Relaxed structures from a DFT study of the Ga vacancy at the perfect screw dislocation in GaAs (F-43m)

They can include metastable forms and reference structures, such as a clean host or a free molecule. Learned potentials proposed many of the starting structures, and made any amorphous part.

The defect in the dipole's cell (As288Ga287, charge +1, net moment 0.5 μB), relaxed in r2SCAN:
575
Lattice="21.2493 -19.6576 2.0034 20.655 19.6576 -2.0062 0 0 16.0337" pbc="T T T"
Ga 30.109 10.238 -0.983
As 27.779 9.468 -0.766
Ga 13.836 6.892 -0.67
As 13.839 9.347 -0.74
As 25.47 6.19 -0.566
Ga 16.152 10.182 -0.595
Ga 23.125 10.26 -0.574
As 16.146 12.638 -0.559
Ga 25.43 13.556 -0.603
As 18.513 6.126 -0.501
Ga 20.823 6.966 -0.486
As 20.811 9.422 -0.532
As 23.114 12.719 -0.514
Ga 18.456 13.477 -0.477
Ga 18.544 3.674 -0.351
As 18.428 15.931 -0.327
Ga 20.729 16.783 -0.301
Ga 16.434 0.384 -0.033
Ga 23.3 0.447 -0.008
Ga 40.705 0.4 0.029
As 20.65 19.233 -0.032
Ga 5.784 0.482 0.11
As 25.72 -3.643 0.412
Ga 14.125 -2.951 0.388
As 5.684 2.922 0.386
Ga 35.964 3.61 0.413
Ga 28.057 -2.848 0.534
As 33.648 2.755 0.585
Ga 8.001 3.695 0.623
As 11.855 -3.878 0.694
As 8.006 6.162 0.739
Ga 11.813 -6.294 0.771
As 30.395 -6.946 0.855
Ga 31.295 6.957 0.895
As 10.332 9.402 0.991
As 31.294 9.415 0.968
As 9.46 -6.964 1.111
Ga 10.327 6.94 1.07
Ga 32.689 -6.107 1.213
As 28.96 6.227 1.191
Ga 12.659 10.185 1.212
As 32.635 -3.61 1.336
As 12.728 2.786 1.336
Ga 26.619 10.277 1.283
Ga 29.004 3.798 1.382
As 15.016 6.093 1.379
As 17.322 9.381 1.426
As 24.297 9.455 1.414
As 26.616 12.74 1.355
Ga 14.969 13.463 1.427
Ga 7.04 -2.767 1.522
Ga 15.031 3.635 1.528
As 21.994 6.158 1.526
Ga 17.331 6.925 1.479
Ga 24.306 6.998 1.451
Ga 19.635 10.218 1.472
As 19.621 12.674 1.522
Ga 21.931 13.514 1.514
As 4.739 -3.64 1.578
Ga 34.983 -2.907 1.586
As 26.684 2.941 1.597
As 10.714 -0.565 1.664
As 19.718 2.854 1.689
Ga 22.021 3.703 1.676
As 21.895 15.968 1.674
As 34.793 -0.47 1.944
Ga 12.948 0.371 1.925
As 17.516 -0.448 2.035
As 24.486 -0.373 2.047
Ga 2.274 0.437 2
Ga 19.811 0.407 1.988
Ga 37.146 0.373 2.021
As 6.957 -0.331 2.093
Ga 26.801 0.516 2.057
As 19.996 -16.807 2.291
Ga 22.301 -15.956 2.306
As 22.22 -3.676 2.304
Ga 17.576 -2.901 2.285
As 22.278 -13.5 2.447
As 19.929 -6.98 2.45
As 15.274 -3.747 2.408
Ga 24.529 -2.825 2.359
As 37.142 2.816 2.379
Ga 4.528 3.729 2.407
Ga 17.62 -12.742 2.488
Ga 24.59 -12.665 2.522
As 17.619 -10.281 2.544
Ga 19.933 -9.44 2.497
Ga 15.281 -6.202 2.542
Ga 22.241 -6.136 2.458
As 15.304 -13.583 2.581
As 24.589 -10.205 2.555
As 26.907 -6.909 2.621
Ga 10.612 -2.912 2.614
Ga 26.902 -9.365 2.69
As 29.257 -3.634 2.664
As 9.175 3.014 2.725
Ga 32.337 3.601 2.74
Ga 12.967 -9.474 2.754
As 12.97 -7.024 2.771
Ga 29.235 -6.1 2.805
As 32.463 6.076 2.82
Ga 30.113 10.244 3.028
Ga 9.075 0.609 3.069
As 30.135 2.567 3.102
As 11.521 6.109 3.142
As 33.907 -7.017 3.198
Ga 8.289 -6.099 3.181
Ga 11.523 3.642 3.236
Ga 13.838 6.921 3.339
Ga 27.802 6.988 3.256
As 13.827 9.383 3.266
As 27.788 9.45 3.252
As 8.314 -3.628 3.358
Ga 31.509 -2.748 3.425
As 25.476 6.186 3.445
Ga 16.147 10.195 3.411
Ga 23.12 10.253 3.434
As 16.137 12.652 3.443
Ga 25.425 13.547 3.398
As 18.504 6.115 3.506
Ga 20.816 6.958 3.52
As 20.806 9.415 3.475
As 23.11 12.71 3.492
Ga 18.449 13.486 3.531
As 36.196 -3.741 3.563
Ga 3.541 -2.835 3.64
As 16.221 2.813 3.591
Ga 25.494 3.73 3.597
Ga 38.5 -2.904 3.69
As 23.19 2.889 3.699
Ga 18.531 3.659 3.657
As 18.417 15.942 3.678
Ga 20.719 16.791 3.709
As 38.427 -0.452 3.941
As 3.383 -0.395 3.986
As 20.987 -0.42 4.009
Ga 16.272 0.374 3.978
Ga 23.272 0.44 3.988
Ga 40.724 0.402 3.994
As 20.627 19.24 3.983
As 13.943 -0.48 4.075
As 28.057 -0.352 4.071
Ga 5.651 0.439 4.072
Ga 33.668 0.366 4.092
As 23.474 -16.772 4.286
Ga 18.805 -16.003 4.322
As 18.743 -3.724 4.302
Ga 21.045 -2.871 4.278
Ga 18.761 -6.18 4.448
As 25.688 -3.652 4.422
Ga 14.08 -2.925 4.394
As 5.707 2.907 4.395
Ga 35.948 3.63 4.44
As 18.79 -13.545 4.472
As 25.758 -13.475 4.532
Ga 21.104 -12.702 4.458
As 21.099 -10.243 4.503
Ga 23.414 -9.406 4.543
As 16.452 -7.022 4.531
As 23.407 -6.945 4.488
Ga 27.993 -2.787 4.523
As 31.314 -0.406 4.474
Ga 14.128 -12.777 4.632
Ga 16.45 -9.48 4.564
Ga 25.724 -6.112 4.584
As 33.635 2.8 4.618
Ga 28.072 -12.656 4.706
As 14.139 -10.32 4.706
As 28.074 -10.203 4.715
As 11.745 -3.661 4.68
Ga 7.995 3.833 4.684
Ga 11.759 -6.147 4.771
As 7.985 6.254 4.763
Ga 30.4 -9.424 4.946
As 30.407 -6.969 4.866
Ga 31.272 6.918 4.88
As 10.336 9.412 5.002
As 31.284 9.385 4.972
As 9.451 -6.948 5.128
Ga 10.331 6.954 5.077
Ga 32.752 -6.269 5.193
Ga 29.042 3.547 5.151
As 28.979 6.062 5.18
As 32.787 -3.849 5.267
Ga 12.661 10.188 5.252
Ga 26.609 10.28 5.28
As 12.721 2.735 5.374
As 15.01 6.076 5.382
As 17.319 9.378 5.428
As 24.292 9.45 5.421
As 26.6 12.736 5.363
Ga 14.974 13.451 5.448
Ga 7.059 -2.81 5.496
Ga 15.028 3.611 5.543
As 21.989 6.157 5.532
Ga 17.325 6.918 5.486
Ga 24.301 6.992 5.452
Ga 19.633 10.218 5.477
As 19.624 12.677 5.524
Ga 21.936 13.52 5.519
As 4.744 -3.656 5.578
Ga 35.053 -2.941 5.59
As 26.679 2.896 5.586
Ga 9.04 0.555 5.676
As 19.713 2.853 5.694
Ga 22.015 3.702 5.678
As 21.905 15.977 5.674
As 35.069 -0.491 5.899
Ga 26.728 0.45 5.923
As 17.512 -0.458 5.98
As 6.83 -0.389 6.023
As 24.424 -0.393 6.025
Ga 2.268 0.438 6.042
Ga 19.797 0.403 5.959
Ga 37.325 0.381 5.994
Ga 12.854 0.33 6.139
As 19.993 -16.809 6.289
Ga 22.297 -15.963 6.306
As 22.205 -3.687 6.321
Ga 17.563 -2.907 6.278
As 15.264 -3.76 6.388
Ga 24.508 -2.835 6.37
As 37.173 2.814 6.373
Ga 4.525 3.728 6.388
As 22.279 -13.507 6.452
Ga 17.617 -12.737 6.5
Ga 24.591 -12.668 6.53
Ga 19.93 -9.442 6.508
As 19.923 -6.984 6.464
Ga 15.274 -6.216 6.536
Ga 22.234 -6.144 6.471
As 15.303 -13.571 6.605
As 17.617 -10.279 6.557
As 24.584 -10.213 6.562
As 26.896 -6.939 6.625
As 29.226 -3.679 6.629
Ga 12.954 -9.489 6.726
Ga 26.903 -9.395 6.693
As 12.957 -7.031 6.717
As 9.169 2.869 6.658
Ga 29.218 -6.13 6.805
Ga 10.61 -3.013 6.826
Ga 32.416 3.628 6.753
As 32.451 6.098 6.834
As 31.659 -0.643 6.985
Ga 30.105 10.227 7.026
As 10.698 -0.588 7.087
As 11.506 6.101 7.145
Ga 8.267 -6.108 7.2
Ga 31.571 -3.055 7.196
Ga 11.479 3.639 7.211
Ga 27.795 6.972 7.189
As 27.783 9.434 7.229
As 33.907 -7.016 7.26
As 30.11 2.829 7.269
Ga 13.837 6.891 7.345
As 13.839 9.345 7.273
As 8.27 -3.65 7.397
As 25.475 6.173 7.439
Ga 16.152 10.18 7.421
Ga 23.122 10.262 7.439
Ga 25.428 13.559 7.409
As 18.51 6.126 7.514
Ga 20.821 6.966 7.527
As 20.807 9.423 7.483
As 16.148 12.637 7.454
As 23.111 12.721 7.502
Ga 18.456 13.478 7.539
As 36.211 -3.753 7.596
Ga 3.555 -2.825 7.641
As 16.243 2.819 7.608
Ga 25.505 3.716 7.584
Ga 38.508 -2.905 7.711
As 23.19 2.888 7.698
Ga 18.541 3.673 7.664
As 18.432 15.933 7.687
Ga 20.732 16.785 7.714
Ga 33.8 0.318 7.871
As 38.431 -0.456 7.99
As 3.479 -0.38 7.998
As 20.938 -0.418 8.013
As 27.786 -0.401 8.022
Ga 16.434 0.382 7.98
Ga 23.231 0.44 7.977
Ga 40.716 0.403 8.024
As 20.649 19.236 7.976
As 14.192 -0.503 8.062
Ga 5.784 0.482 8.125
As 23.468 -16.768 8.295
Ga 18.82 -15.992 8.327
As 18.722 -3.719 8.309
Ga 21.023 -2.869 8.284
Ga 30.006 0.538 8.327
As 25.699 -3.664 8.426
Ga 14.123 -2.954 8.403
As 5.684 2.922 8.402
Ga 35.968 3.609 8.435
As 18.8 -13.539 8.477
As 25.76 -13.474 8.543
Ga 21.11 -12.7 8.463
As 21.103 -10.244 8.51
As 16.437 -7.014 8.541
As 23.407 -6.951 8.497
Ga 18.748 -6.177 8.456
Ga 28.013 -2.818 8.519
Ga 14.118 -12.75 8.646
Ga 16.441 -9.473 8.574
Ga 23.415 -9.407 8.552
Ga 25.721 -6.117 8.588
As 33.663 2.735 8.598
Ga 8.001 3.694 8.64
Ga 28.068 -12.636 8.75
As 14.12 -10.286 8.716
As 28.074 -10.187 8.741
As 11.853 -3.882 8.709
Ga 11.81 -6.299 8.785
As 8.006 6.16 8.757
As 30.405 -6.958 8.874
Ga 31.288 6.958 8.896
Ga 30.407 -9.419 8.961
As 10.334 9.395 9.011
As 31.29 9.416 8.984
As 9.458 -6.973 9.126
Ga 10.327 6.935 9.089
Ga 32.72 -6.175 9.228
Ga 28.963 3.819 9.241
As 28.945 6.245 9.196
Ga 12.666 10.164 9.238
As 32.717 -3.7 9.32
Ga 26.619 10.274 9.273
As 12.729 2.785 9.354
As 15.016 6.094 9.397
Ga 24.308 6.996 9.449
As 17.321 9.381 9.444
As 24.298 9.454 9.423
As 26.616 12.738 9.36
Ga 7.038 -2.767 9.538
Ga 15.032 3.636 9.546
As 21.994 6.158 9.538
Ga 17.331 6.924 9.496
Ga 19.634 10.219 9.489
As 19.619 12.676 9.54
Ga 14.98 13.445 9.45
Ga 21.93 13.516 9.531
As 4.736 -3.638 9.593
Ga 35.041 -2.934 9.6
As 26.673 2.905 9.593
As 10.716 -0.566 9.681
As 19.717 2.854 9.705
Ga 22.02 3.702 9.683
As 21.892 15.97 9.693
As 34.925 -0.486 9.906
Ga 12.952 0.371 9.943
As 24.355 -0.395 10.032
Ga 2.273 0.438 10.013
Ga 19.801 0.407 10.008
Ga 26.623 0.443 9.963
Ga 37.238 0.376 10.01
As 17.509 -0.45 10.054
As 6.954 -0.331 10.11
As 20 -16.806 10.298
Ga 22.304 -15.954 10.318
As 22.198 -3.691 10.32
Ga 17.572 -2.902 10.304
As 15.271 -3.748 10.426
Ga 24.499 -2.838 10.362
As 37.175 2.817 10.384
Ga 4.529 3.73 10.423
As 22.28 -13.499 10.461
Ga 17.619 -12.744 10.504
Ga 24.591 -12.663 10.537
Ga 19.929 -9.445 10.513
As 19.92 -6.987 10.466
Ga 22.23 -6.146 10.474
As 15.305 -13.583 10.598
As 17.616 -10.284 10.56
As 24.59 -10.204 10.571
As 26.91 -6.908 10.635
Ga 15.279 -6.203 10.559
Ga 10.613 -2.912 10.629
Ga 26.904 -9.365 10.706
As 29.267 -3.632 10.651
As 9.174 3.013 10.743
Ga 32.481 3.653 10.717
Ga 12.964 -9.474 10.769
As 12.968 -7.024 10.787
Ga 29.24 -6.104 10.818
As 32.48 6.115 10.831
Ga 30.038 0.621 10.894
Ga 30.115 10.256 11.038
Ga 9.073 0.607 11.086
As 33.921 -7.045 11.229
Ga 8.289 -6.099 11.192
As 30.132 3.029 11.22
As 11.521 6.107 11.161
Ga 27.775 7.036 11.238
Ga 11.523 3.64 11.254
As 13.828 9.379 11.296
As 27.781 9.484 11.258
As 8.313 -3.628 11.372
Ga 31.577 -2.946 11.362
Ga 13.839 6.918 11.362
Ga 16.149 10.19 11.433
Ga 23.123 10.252 11.446
Ga 25.428 13.544 11.41
As 18.506 6.115 11.523
As 25.47 6.196 11.452
Ga 20.819 6.957 11.535
As 20.808 9.414 11.49
As 16.137 12.647 11.472
As 23.111 12.709 11.507
As 36.219 -3.757 11.59
As 16.224 2.814 11.611
Ga 25.49 3.741 11.57
Ga 18.449 13.485 11.554
Ga 38.518 -2.906 11.712
Ga 3.539 -2.834 11.658
As 23.19 2.894 11.711
Ga 18.535 3.659 11.675
As 18.414 15.941 11.708
Ga 20.717 16.791 11.733
As 38.456 -0.454 11.962
As 3.376 -0.394 12.005
As 20.973 -0.419 12.037
As 27.943 -0.321 11.951
Ga 16.278 0.376 12.001
Ga 23.248 0.448 12.009
Ga 33.953 0.377 12.037
Ga 40.746 0.403 12.015
As 20.622 19.24 12.016
As 13.948 -0.477 12.096
Ga 5.646 0.439 12.089
As 31.724 -0.577 12.226
As 23.475 -16.77 12.301
Ga 18.828 -15.996 12.335
As 18.743 -3.721 12.321
Ga 21.044 -2.87 12.298
As 25.698 -3.638 12.424
Ga 14.082 -2.922 12.412
As 5.704 2.908 12.412
Ga 36.008 3.644 12.45
As 18.801 -13.539 12.487
As 25.758 -13.474 12.549
Ga 21.111 -12.696 12.474
As 21.104 -10.238 12.519
As 16.455 -7.016 12.548
As 23.412 -6.939 12.502
Ga 18.763 -6.177 12.465
Ga 27.998 -2.764 12.487
Ga 14.148 -12.755 12.646
Ga 16.457 -9.471 12.581
Ga 23.418 -9.399 12.559
Ga 25.728 -6.1 12.594
As 33.707 2.792 12.601
Ga 28.072 -12.656 12.722
As 14.147 -10.303 12.723
As 28.073 -10.203 12.732
As 11.747 -3.656 12.696
Ga 7.994 3.832 12.701
Ga 11.761 -6.141 12.787
As 7.985 6.254 12.78
As 30.409 -6.972 12.882
Ga 31.297 6.959 12.898
Ga 30.4 -9.427 12.963
As 10.335 9.412 13.02
As 31.292 9.416 12.987
As 9.452 -6.939 13.143
Ga 10.331 6.954 13.095
Ga 32.76 -6.303 13.224
As 28.955 6.236 13.209
As 32.798 -3.885 13.304
Ga 28.932 3.801 13.252
Ga 12.658 10.192 13.28
Ga 26.607 10.288 13.301
As 12.722 2.736 13.392
As 15.012 6.075 13.402
As 17.322 9.377 13.448
As 24.293 9.452 13.438
As 26.601 12.741 13.381
Ga 7.059 -2.81 13.511
Ga 17.328 6.917 13.504
Ga 24.302 6.996 13.469
Ga 19.637 10.216 13.495
As 19.627 12.675 13.543
Ga 14.969 13.452 13.474
Ga 21.939 13.518 13.536
As 4.745 -3.658 13.592
Ga 35.07 -2.959 13.61
As 26.652 2.947 13.599
Ga 15.03 3.61 13.562
As 21.991 6.159 13.55
Ga 9.038 0.555 13.692
As 19.721 2.854 13.715
Ga 22.023 3.705 13.696
As 21.907 15.975 13.693
As 35.139 -0.504 13.946
Ga 26.733 0.506 13.904
As 17.522 -0.453 14.008
As 6.828 -0.389 14.04
As 24.451 -0.378 14.036
Ga 19.811 0.407 13.996
Ga 37.383 0.379 14.033
Ga 2.265 0.437 14.066
Ga 12.854 0.332 14.157
As 20.004 -16.807 14.307
Ga 22.305 -15.959 14.324
As 22.222 -3.675 14.337
Ga 17.57 -2.903 14.299
As 15.269 -3.753 14.407
Ga 24.531 -2.827 14.382
As 37.194 2.814 14.395
Ga 4.525 3.728 14.406
As 22.284 -13.503 14.469
Ga 17.633 -12.727 14.515
Ga 24.594 -12.663 14.547
Ga 19.939 -9.433 14.525
As 19.932 -6.975 14.48
Ga 22.244 -6.133 14.486
As 15.322 -13.558 14.617
As 17.626 -10.27 14.573
As 24.587 -10.207 14.579
As 26.897 -6.929 14.637
Ga 15.281 -6.207 14.554
As 29.211 -3.661 14.623
Ga 12.966 -9.471 14.742
Ga 26.904 -9.388 14.709
As 12.963 -7.017 14.734
As 9.168 2.869 14.674
Ga 32.513 3.659 14.715
Ga 29.218 -6.123 14.815
Ga 10.611 -3.011 14.843
As 31.709 -0.61 14.761
As 32.469 6.121 14.843
As 10.698 -0.586 15.103
Ga 8.269 -6.104 15.217
Ga 31.537 -3.034 15.185
As 30.134 3.065 15.238
Ga 11.478 3.64 15.228
As 11.506 6.102 15.162
As 33.898 -7.009 15.304
Ga 27.778 7.02 15.259
As 8.271 -3.647 15.414
Ga 29.822 0.713 15.423
As 36.191 -3.752 15.636
As 16.245 2.819 15.626
Ga 25.496 3.738 15.623
Ga 38.493 -2.904 15.74
Ga 3.557 -2.828 15.659
As 23.195 2.891 15.725
Ga 33.823 0.375 15.868
As 3.48 -0.383 16.018
As 20.987 -0.409 16.045
As 14.192 -0.5 16.081
As 38.417 -0.458 16.053
As 27.817 -0.391 16.06
As 23.467 -16.768 16.316
Ga 18.835 -15.986 16.347
As 18.737 -3.711 16.327
Ga 21.042 -2.861 16.304
As 18.807 -13.533 16.496
Ga 21.116 -12.694 16.481
As 21.109 -10.237 16.528
As 23.417 -6.94 16.513
Ga 18.758 -6.169 16.473
As 25.76 -13.473 16.561
Ga 16.451 -9.464 16.591
Ga 23.422 -9.398 16.569
As 16.446 -7.006 16.558
Ga 25.732 -6.105 16.606
Ga 14.138 -12.734 16.658
As 14.129 -10.273 16.731
Ga 28.068 -12.633 16.766
As 28.073 -10.183 16.757
Ga 30.406 -9.411 16.975
